Simulation summary

MACE-MPA-0 (machine-learned potential) predicts that GaNiHf (No. 107) has a formation energy of -0.4 eV/atom.